| crystal | system | method | remark | stable charge state for EF from EV to EC in ZnO [e] |
|---|---|---|---|---|
| interstitial H near the interface of amorphous Al2O3 on ZnO(11-20) | 2.7 Å deep in the amorphous Al2O3 measured from interface #1, number of bonds: 1 to O for charge +1 e, 2 to Al for charge -1 e | HISS | one site in one model; shallow levels aren't counted | 1 |